We ran PBEsol on AuAlS$_{2}$ (No. 84) and found that its Θ$_{D}$ (elastic) is 143.9 K. We ran r2SCAN on Li$_{2}$BaAsP (No. 42) and found that its Θ$_{D}$ (elastic) is 366.9 K. We ran PET-OMAD-S (machine-learned potential) on CsMgKTe2 (C2/m) and found that its Θ$_{D}$ (elastic) is 121.0 K. When Fe$_{2}$Ir$_{2}$O$_{7}$ (No. 227) is calculated with PBEsol (remark: not the ground state), the Θ$_{D}$ (elastic) is 454.6 K. When TiMo$_{5}$PtAl (No. 25) is calculated with r2SCAN, the Θ$_{D}$ (elastic) is 424.4 K. We ran PBEsol on Hf$_{3}$CSb (No. 63) and found that its Θ$_{D}$ (elastic) is 329.6 K. When SnGePt2O8 (Immm) is calculated with SevenNet-0 (machine-learned potential), the Θ$_{D}$ (elastic) is 413.6 K. We ran PBEsol on TiPd$_{2}$Au$_{4}$ (No. 12) and found that its Θ$_{D}$ (elastic) is 255.4 K. We ran SevenNet-0 (machine-learned potential) on VFe$_{3}$Mn$_{2}$Ge$_{2}$N$_{2}$ (No. 42) and found that its Θ$_{D}$ (elastic) is 302.8 K. When Zr$_{4}$CoNi (No. 67) is calculated with MACE-MPA-0 (machine-learned potential), the Θ$_{D}$ (elastic) is 252.8 K. We ran r2SCAN on SrPdIn$_{4}$ (No. 63) and found that its Θ$_{D}$ (elastic) is 221.1 K. When Ti$_{6}$NbBi (No. 38) is calculated with PBEsol, the Θ$_{D}$ (elastic) is 305.3 K.